Simulation summary

Crystal & Symmetry & Case & lab value & Functional & Remark & Result \\
\hline
ZrO2 & P42/nmc & (100) surface, 3.6 Å film & ZrO2 (tetragonal, P42/nmc): smallest direct gap 5.87 eV (film, nanostructure, 5 nm layers in Al2O3 nanolaminate, Al2O3 absorption subtracted, optical transmission and reflection) & PBE0@PBE & - & theoretical lowest direct bandgap 6.230 eV \\
ZnGaAlO4 & No. 74 & - & - & DFT (PBE) & doubtful: it includes the strain energy of another functional's geometry & E_f -2.15 eV atom⁻¹ \\